Computed values

Compound & Space group & System & Method & Calculated E$_{gap}$ [eV] \\
\hline
YRbTe$_2$ & R3m, #160 & at the lattice parameters of CsYTe$_2$ & r²SCAN & 1.81 \\